DFT results

With r2SCAN with HSE06 band edges, we obtain for V on Y's site in YSi3N5 in P212121 (in the growth that favours it most) (remark: further charges may be stable) a formation energy with Fermi level in mid gap of 2.86 eV. Calculations on a H interstitial defect in TeO₂ (tellurium dioxide) in #43 (growth conditions most conducive to defect formation) with r2SCAN with HSE06 band edges yield a formation energy with Fermi level in mid gap of 0.61 eV. Calculations on a Tb-for-Y substitution in In₃YS₆ in #11 (growth conditions most conducive to defect formation) with r2SCAN with HSE06 band edges yield a formation energy with Fermi level in mid gap of -0.01 eV. Calculations on interstitial H in Al2SiO5 in Pnnm (in the growth that favours it most) with r2SCAN with HSE06 band edges yield a formation energy with Fermi level in mid gap of 1.12 eV. Calculations on interstitial H in PbSe2 in Pa-3 (in the growth that favours it most) with r2SCAN+rVV10 with HSE06 band edges yield a formation energy with Fermi level in mid gap of 0.19 eV. With r2SCAN+rVV10 with HSE06 band edges, we obtain for an O self-interstitial in Zn(NH₃)CO₃ in #33 (Δμ from equilibrium with the host's decomposition products) a formation energy with Fermi level in mid gap of 3.77 eV. Calculations on a Mg antisite on the Al site in AlMg₂AgSe₄ in #121 (growth conditions most conducive to defect formation) with r2SCAN+rVV10 with HSE06 band edges (remark: further charges may be stable) yield a formation energy with Fermi level in mid gap of 0.45 eV. With r2SCAN with HSE06 band edges, we obtain for a Ba monovacancy in BaPdP₂O₈ in #12 (Δμ from equilibrium with the host's decomposition products) a formation energy with Fermi level in mid gap of 2.22 eV. Calculations on a S-for-N substitution in MoN₂ (molybdenum dinitride) in #194 (Δμ from equilibrium with the host's decomposition products) with r2SCAN with HSE06 band edges yield a formation energy with Fermi level in mid gap of 3.15 eV. Calculations on a F-for-Te substitution in Ga₂InTe₃ in #12 (4i site at (0.47, 0, 0.68), under the growth conditions most favorable for the defect) with r2SCAN+rVV10 with HSE06 band edges (remark: further charges may be stable) yield a formation energy with Fermi level in mid gap of 1.04 eV. Calculations on N on S's site in HfS2 in Fd-3m (in the growth that favours it most) with r2SCAN with HSE06 band edges yield a formation energy with Fermi level in mid gap of 1.40 eV. With r2SCAN+rVV10 with HSE06 band edges, we obtain for a Mg-for-Y substitution in CdYCsSe₃ in #63 (growth conditions most conducive to defect formation) a formation energy with Fermi level in mid gap of 0.05 eV.